When a single Zn interstitial in densified amorphous SiO₂ (q = +1, average of the lowest-energy sites of the cells) is calculated with DFT-r2SCAN (remark: the glass is a bond-switching model), the net Bader charge of Zn is 0.82 e and the total spin moment of the cell is 1 μ_B. We ran DFT-HSE06 on the (Va_Si + Va_O) complex in sinoite (disilicon dinitride oxide) (charge -1, spin 1/2, about C1 symmetry, nucleus: N with 2 Si at 1.69 Å, with the most spin) and found that its isotropic hyperfine parameter A_iso of ¹⁴N is 50.0 MHz, its axial part b of the ¹⁴N hyperfine interaction (A∥ = a_iso + 2b) is 36.4 MHz, its e²Qq/h (¹⁴N) is 5.08 MHz, its quadrupolar asymmetry parameter ηQ is 0.63, its Voronoi spin population of the atom is 0.780 electrons and its Ns↑ − Ns↓ in the atom's PAW sphere is 0.027 electrons. We ran DFT-r2SCAN on an O atom (bonded to 2 In and 2 Zn; 3.85 Å from the defect) at an O vacancy (charge 0; the missing O was bonded to 3 In and 1 Ga; nearest metals In at 2.2 Å, Ga at 2.2 Å, In at 2.4 Å, In at 2.8 Å and In at 3.0 Å) in a-InGaZnO₄ at a low density of 5.53 g/cm³ (remark: not checked against measurements; a learned potential made the glass; with the core hole its sign may differ) and found that its ΔEB(O 1s, initial state) with respect to the pristine-film O average is -0.14 eV and its O 1s BE shift (initial state only, same atom, defective minus pristine) is 0.33 eV. We ran LAK on r²SCAN geometries on a Zn atom (neighbours O at 1.93, 1.93, 2.02 and 2.06 Å; nearest metal Ga at 2.85 Å; 5.6 Å from the defect) at an O vacancy (charge +1; the missing O was bonded to 1 Ga and 3 Zn; nearest metals Ga at 1.6 Å, Zn at 2.3 Å, Zn at 2.4 Å, Zn at 2.5 Å and Ga at 3.5 Å) in a-GaZnO (Ga:Zn = 1:2) (remark: not checked against measurements; a learned potential made the glass; the isotropic part lacks core polarization; this form is never the stable one in HSE06) and found that its A_iso(⁶⁷Zn) is 8.0 MHz, its zinc-67 principal hyperfine parameter A of smallest magnitude is 7.4 MHz, its ⁶⁷Zn hyperfine coupling Ayy (intermediate-magnitude principal value) is 7.6 MHz and its ⁶⁷Zn HFC tensor principal value of greatest magnitude is 9.0 MHz. We ran PBE0-D3(BJ)//ωB97X-D3(BJ) on gaseous Co(CO)3 (name: tricarbonylcobalt) (remark: not checked against measurements; the double hybrid and the other functionals disagree) and found that its vertical electron affinity is 1.13 eV, its EA (adiabatic) is 1.53 eV and its vertical detachment energy (VDE) of the anion is 1.95 eV. We ran RPBE//r²SCAN+rVV10 on the etch reaction LiF(s) + HNMe2(g) → Li(NMe2)(g) + HF(g) of bulk crystalline LiF (Fm-3m) (remark: only r2SCAN+rVV10 has a lab check's verdict) and found that its overall ΔE per removed atom is 4.01 eV. We ran a collision-limit estimate on ωB97M-V//PBE0-D3(BJ) on the gas-phase reaction InH2F → InH2 + F (remark: not checked against measurements) and found that its upper bound on log10(k∞/s⁻¹) at 200 °C is -38.3, its upper bound on log10(k∞/s⁻¹) at 300 °C is -28.8 and its upper bound on log10(k∞/s⁻¹) at 400 °C is -22.0. When a V_O–2H complex near the a-Al₂O₃/bixbyite In₂O₃(001) interface (in bixbyite In₂O₃, 2.4 Å from interface 1) is calculated with DFT-r2SCAN (remark: one site in one model; a metastable level in HSE06; the passivant doesn't stay bonded at the defect; its depth differs with its charge; the same calculation in HSE06 missed its lab check), the charge-transition level (+3/+2) above the valence band edge of bixbyite In₂O₃ is 0.75 eV. When a Hfᵢ center in elemental silicon-I (M_tot = 2 μ_B at q = +2, M_tot = 3 μ_B at q = +1) is calculated with DD-r²SCAN (remark: the spin is unsure; such values missed their lab check), the E_rel (q = +2, from the q = +1 geometry) is 0.08 eV, the mean number of phonons emitted (Huang–Rhys factor) on relaxing in charge state +2 from the charge +1 geometry is 3.0, the effective vibrational quantum ħΩ at charge +2 along the generalized coordinate Q between charge states +2 and +1 is 26 meV, the E_rel (q = +1, from the q = +2 geometry) is 0.08 eV, the mean number of phonons emitted (Huang–Rhys factor) on relaxing in charge state +1 from the charge +2 geometry is 2.9 and the effective vibrational quantum ħΩ at charge +1 along the generalized coordinate Q between charge states +2 and +1 is 27 meV. We ran DFT-r2SCAN on an O atom (bonded to 3 In; 3.86 Å from the defect) at interstitial H (charge -1; as H on metal; nearest metals In at 1.9 Å, In at 1.9 Å, In at 2.7 Å, In at 2.7 Å and In at 3.4 Å) in amorphous In₂O₃ (a-In₂O₃) (remark: not checked against measurements; a learned potential made the glass; usually not the lowest form at this charge; includes a lasting rearrangement of the glass; without the cell's charged background, about 0.2 eV higher per unit of positive charge; with the core hole its sign may differ) and found that its ΔEB(O 1s, initial state) with respect to the pristine-film O average is -0.72 eV and its O 1s BE shift (initial state only, same atom, defective minus pristine) is 0.03 eV. When nitrogen substituting for oxygen in amorphous indium gallium zinc oxide (In:Ga:Zn = 2:1:3) (site: O, original coordination: 4 In (2.19, 2.22, 2.23, 2.25 Å)) is calculated with DFT-HSE06 (remark: a learned potential made the glass; not checked against measurements, and a related check on crystals missed; one site in one model), the trap level Et − Ev (-/+) is 1.65 eV. When an O atom (bonded to 2 In and 1 Ga at 1.80 to 2.15 Å) in a-InGaO (In:Ga = 1:2) (sample 1, generated by quenching, no defect introduced) is calculated with LAK on r²SCAN geometries (remark: such values missed their lab check; a learned potential made the glass), the nuclear quadrupole coupling constant C_Q of ¹⁷O is 4.20 MHz. We ran r²SCAN+rVV10 on the NF₃/β-Ga₂O₃(010) adsorption system, bare surface (not dissociated, surface concentration 0.73E14 cm-2) (remark: the surface is metastable, as it has a lower form; at best metastable, as a reacted form is lower in r2SCAN+rVV10) and found that its shortest bond from adsorbate N to surface Ga is 2.44 Å and its maximum adsorption-induced F–N bond length change is -0.038 Å. When CH₃CH₂I(a) → CH₃CHI(a) + H(a) on the Ru(0001) facet is calculated with optB88-vdW//rev-vdW-DF2 (remark: not checked against measurements), the reaction energy for separately adsorbed reactants and products is 1.64 eV. When an O vacancy in amorphous In-Ga-Zn oxide (In:Ga:Zn = 1:3:6) (154-atom sample no. 2) is calculated with HSE06 + transition-state theory with r²SCAN prefactors (remark: a learned potential made the glass; not checked against measurements; corrected for the glass's own relaxation), the log10 D (cm²/s) at 100 °C, EF at the CBM, with trapping in charge state 0 is -25.3, the log10 D (cm²/s) at 200 °C, EF at the CBM, with trapping in charge state 0 is -20.1, the log10 D (cm²/s) at 300 °C, EF at the CBM, with trapping in charge state 0 is -16.7 and the log10 D (cm²/s) at 400 °C, EF at the CBM, with trapping in charge state 0 is -14.4. When the gas-phase reaction MoOCl4 + Si(NH2)(OSiH3)3 → MoO(NH2)Cl3 + SiCl(OSiH3)3 (second reactant: a molecular model of an amino group on oxide; surface modeled: silicon oxynitride) is calculated with ωB97M-V//ωB97X-D3(BJ) (remark: not checked against measurements), the 298 K reaction enthalpy is -16.3 kJ/mol, the ΔG of reaction at 100 °C and 1 bar is -26.2 kJ/mol, the ΔG of reaction at 200 °C and 1 bar is -28.0 kJ/mol, the ΔG of reaction at 300 °C and 1 bar is -29.7 kJ/mol and the ΔG of reaction at 400 °C and 1 bar is -31.2 kJ/mol. When the etch step (*O)2SiF2 + CHF3(g) → (*O)SiF3 + *OCHF2 (CHF3 breaking the Si-O back bond) on α-quartz SiO2(0001) with 9.7 geminal silanols per nm² (1.44 nm² cell) is calculated with RPBE//r²SCAN+rVV10 (remark: r2SCAN+rVV10 missed its lab check on barriers), the activation barrier relative to the adsorbed reactants is 3.76 eV, the barrier height relative to the separated reactants is 3.78 eV and the reverse activation barrier is 0.94 eV. When an m-HfO₂ (111) slab in vacuum (P21/c, 2 cation layers) (4 H₂O adsorbed on each surface per 49 Å² cell) is calculated with r²SCAN+rVV10 (remark: not checked against measurements), the mean surface M–(μ_2-OH) distance is 2.14 Å, the mean net Bader charge of OH bridging 2 cations at the surface is -0.69 e, the average bond length of surface H₂O bonded to 1 metal atom is 2.37 Å and the average q_Bader of surface H₂O bound to 1 cation is 0.01 e. We ran DFT-r2SCAN on Si-terminated fluorite NiSi2(111) with an ordered adlayer of one O atom per primitive surface cell ((Ni) subsurface layer 0.78 Å below the top layer as cut, p(1×1) cell) (remark: not checked against measurements; the layer's order was imposed; the layer has no moiré or disorder to scatter from) and found that its fraction of electrons undergoing interband reflection is 0.20. We ran ωB97M-V//r²SCAN+rVV10 on the reaction HfCl2* + 2 F* → Hf vacancy + HfF2Cl2(g) at a top Hf atom (originally bonded to 6 F) on HfF4(100) (1.52 nm² cell) (remark: not checked against measurements; a state may be metastable) and found that its desorption energy (E_des) of the etch product is 3.52 eV. We ran DFT-r2SCAN on vacancy-assisted Ga migration in NiSi (nickel monosilicide) (Pnma) (at a Si lattice site with a paired Si vacancy, cell axes ordered b < a < c) and found that its QTAIM (Bader) net atomic charge of Ga at the saddle point is 0.37 e, its transition-state gallium magnetic moment is 0.0 μ_B, its defect relaxation volume in the saddle-point configuration is 2.3 Å³, its d_min(Ga-Ni) at the TS is 2.28 Å and its d_min(Ga-Si) at the TS is 2.31 Å. When the reaction Al(Me2amd)2* + F* → Al vacancy + AlF(Me2amd)2(g) (Me2amd = N,N'-dimethylacetamidinate) at a top Al atom (originally bonded to 3 O and 3 F) on fluorinated α-Al₂O₃ (0001) surface with an F coverage of 15.3 nm⁻² (lateral cell area of 1.37 nm²) is calculated with rev-vdW-DF2//r²SCAN+rVV10 (remark: not checked against measurements), the desorption energy (E_des) of the etch product is 1.92 eV. When the reaction Ru(dmbd)(CO)3 → Ru(CO)3* + dmbd* (Ru(dmbd)(CO)3 = tricarbonyl(2,3-dimethylbutadiene)ruthenium) at a full inhibitor layer of butylphosphonic acid (bound by BuPO3H2 → PC4H10O3* + ½ H2; 5.4 per nm²) on bare Cu(111) (1.48 nm² cell, gas at 10 Pa) is calculated with transition-state theory on optB88-vdW//r²SCAN+rVV10 (remark: not checked against measurements; a surface atom is drawn up, over an unknown barrier; from a constrained structure, not a true saddle; its electronic state is in doubt; the top may be a constrained point on the way into the layer; with estimated vibrations), the Arrhenius Ea of the reaction from the adsorbed state at 250 °C is 3.53 eV, the log10[k(250 °C)/s⁻¹] for the adsorbed precursor state reacting is -22.9 and the decadic logarithm of the reaction probability per incident molecule at 250 °C is -36.7. We ran HSE06 on r²SCAN+rVV10 geometries on non-polar orthorhombic (Pbcn) HfO2 with Ti on 6.25% of the cation sites (clamped to the polar phase's (111) plane at +2% biaxial strain, in its own lowest orientation, one quasi-random Hf30Ti2O64 cell) (remark: not checked against measurements) and found that its energy relative to the polar orthorhombic Pca2_1 film is -8.9 meV per formula unit. We ran DFT-r2SCAN on BaPd2Sb2 (I4/mmm) (r2SCAN structure) (remark: without dispersion, so weakly bound layers or chains may lie too far apart) and found that its ballistic-limit conductance per cross-sectional area, current crossing the (001) plane is 0.527 ×10¹⁵ S/m², its ballistic-limit conductance per cross-sectional area, current crossing the (100) plane is 0.439 ×10¹⁵ S/m², its ballistic-limit conductance per cross-sectional area, current crossing the (110) plane is 0.427 ×10¹⁵ S/m², its ballistic-limit conductance per cross-sectional area, current crossing the (101) plane is 0.455 ×10¹⁵ S/m² and its ballistic-limit conductance per cross-sectional area, current crossing the (111) plane is 0.442 ×10¹⁵ S/m². When the reaction Co(acac)3* → Co(CH3C(O)CHC(CH2)O)(acac)2* + H* on Si-terminated CoSi2(111) (acac: acetylacetonate) is calculated with rev-vdW-DF2 (remark: this method puts whole depositions too far uphill), the reaction energy for separately adsorbed reactants and products is -0.97 eV. We ran rev-vdW-DF2 on the reaction Sc(Me-amd)3* + H* → Sc(Me-amd)2* + HMe-amd* on Al/Sc-terminated Al3Sc(111) (HMe-amd: N,N'-dimethylacetamidine, Me-amd: N,N'-dimethylacetamidinate) (remark: this method missed its lab check; the saddle is only one stage's, and another may be higher; DFT didn't follow the whole path) and found that its reaction barrier referenced to the separately adsorbed reactants is 1.28 eV. When the reaction P-O + HCl → P-Cl + H-O of one molecule with one P-O bond in P-doped silica glass (PSG, atomic P/Si = 1/8, Si₃₂P₄O₇₄ supercell) (at one 1.58 Å bond between the attacked P (bonded to 4 O) and the leaving O (bonded to 1 P and 1 Si, bond angle 137°), selected for its low transition state) is calculated with r²SCAN+rVV10 (remark: not checked against measurements; the glass is a bond-switching model), the encounter complex energy relative to the infinitely separated molecule and glass is -0.25 eV. We ran PBEsol on HSE06 geometries on the model's 28 N atoms bonded to three Ga and one Al in the Al0.25Ga0.75N in a stack of SiO₂/Al₀.₂₅Ga₀.₇₅N (polar faces) (remark: atoms' shifts narrowly missed their lab check; one small model of the interface) and found that its average initial-state N 1s core-level shift relative to the mean binding energy inside the Al₀.₂₅Ga₀.₇₅N is -0.08 eV, its minimum initial-state ΔBE(N 1s) vs. mean line in the Al₀.₂₅Ga₀.₇₅N interior is -0.56 eV and its maximum initial-state N 1s binding energy with the mean line inside the Al₀.₂₅Ga₀.₇₅N taken as zero is 0.17 eV. When the initial uptake of MoF6 with no inhibitor on clean Mo(110) vs. amorphous Ta₂O₅ with 4.7 OH/nm² (partial pressure of the precursor: 10 Pa) is calculated with transition-state theory on r²SCAN+rVV10 (no better than guessing on published processes) (remark: this method missed its lab check on sticking probabilities; first steps on ideal surfaces, not a film's selectivity; one patch of a glass that a learned potential made; the slab has a lower form; this approach missed its lab check on selectivity; uptake on Mo(110) may be too high), the log10 of the uptake rate ratio of Mo(110) to Ta₂O₅ at 250 °C is 0.0, the log10 of the uptake rate ratio of Mo(110) to Ta₂O₅ at 400 °C is 0.0 and the log10 of the uptake rate ratio of Mo(110) to Ta₂O₅ at 550 °C is 0.2. We ran LAK on r²SCAN geometries on an O atom (bonded to 2 In and 1 Ga at 1.82 to 2.11 Å) in amorphous phase of In-Ga-Zn-O with 4:2:3 cation stoichiometry (sample 2, generated by quenching, no defect introduced) (remark: such values missed their lab check; a learned potential made the glass) and found that its nuclear quadrupole coupling constant C_Q of ¹⁷O is 3.72 MHz. When Mo self-diffusion along the coincidence interface of Mo(110) with Ru(0001) (15:16 surface unit cells, twist angle 24.7°, in-plane strain in Ru of 3% and 0.9%) is calculated with DFT-r2SCAN (remark: this method missed its lab check; an idealized interface; metastable, as the host can rebuild around the defect; may depend on the cell's width), the activation energy in the easiest direction minus the bulk value is -1.10 eV.